Calculations on WPd6In in P4/mmm with DFT (PBEsol) yield a DOS within ~0.4 eV of E_F of 0.643 states/eV per atom.